Computed values

## AlN8Sc4Y3 (Pm)
PBE results
mean distance d_avg of the 6 nearest atoms from the Al site: 2.262 Å

## ordered Sc0.75Al0.25N (C2/m)
PBEsol results
mean distance d_avg of the 6 nearest atoms from the Al site: 2.135 Å

## Al3N4W (P2/m)
PBE results
mean distance d_avg of the 6 nearest atoms from the Al site: 2.071 Å

## AlCuO8W2 (P2)
PBEsol results
mean distance d_avg of the 6 nearest atoms from the Al site: 1.925 Å

## ordered YAl0.5In0.5N2 (Cm)
PBE results
mean distance d_avg of the 6 nearest atoms from the Al site: 2.280 Å

## AlSc2GaN4 (C2/m)
PBEsol results
mean distance d_avg of the 6 nearest atoms from the Al site: 2.095 Å

## AlInN6Sc4 (Pm)
PBEsol results
mean distance d_avg of the 6 nearest atoms from the Al site: 2.159 Å